Computed values

formula  space group  case  theory  remark  result
amorphous HfO₂ with 6.7 OH/nm²  -  band of the Hf-O stretch of OH bonded to two Hf (one mode per cell) at the reacting site after the step O-H* + MoO2Cl2 → O-MoO2Cl* + HCl, slab model with a cell area of 1.2 nm²  rev-vdW-DF2  such values missed their lab check in r2SCAN+rVV10; one small patch, and a learned potential made the glass; the product may have lower forms; less sure, as it couples to atoms that were held  band position (harmonic approximation) 505 cm⁻¹
the reaction CHC* → CH* + C* on Si/Ti-terminated Ti5Si3(0001)  -  -  harmonic transition-state theory on r2SCAN+rVV10//rev-vdW-DF2  the same calculation in rev-vdW-DF2 missed its lab check on barriers; run without spin, with rev-vdW-DF2's change with spin added; the program warned about an electronic state; an adsorbed atom has sunk below the surface  log10 kb (s⁻¹ per site, unit coverages) at 300 °C -23.3
antipolar orthorhombic (Pbca) HfO2 with N on 1.56% of the anion sites and F on 1.56% of the anion sites  -  σ = 0, Hf₃₂O₆₂NF supercell  GGA-PBEsol  not checked against measurements  energy above the polar orthorhombic phase (Pca2_1) -15.1 meV per formula unit
Pd2Al3  P-3m1  free-standing 0.44 nm diameter [10-10] nanowire, 7 atoms per repeat, as Al4Pd3  r2SCAN meta-GGA  -  N_broken/N_bulk for bonds no longer than 3.08 Å in the ideal cut 57 %; undercoordinated atom fraction (as cut, before relaxation) 100 %